{"formula": "monoclinic HfO₂ of space group P21/c doped with V at a 12.5% cation-site fraction and N at a 6.25% anion-site fraction", "case": "stress-free, one quasi-random Hf28V4O60N4 cell", "xc": "r2SCAN+rVV10", "effective number of nearest neighbors of V": 3.6}